Simulation summary

Crystal, Space group, Case, Theory, Result, expt.
Al4 As1 P2 Sb1, "Pmm2, orthorhombic", -1.5% uniaxial strain along [001], SevenNet-0 (machine-learned potential), atomic volume 23.2 Å^3/atom, -
cubic BaTiO3, Pm-3m, "+1.5% biaxial strain in the (001) plane, other dimensions held", optB86b-vdW, effective mass of electrons 0.60 m₀, BaTiO3 (P4mm): electron mass 6.5 m_e (n-type)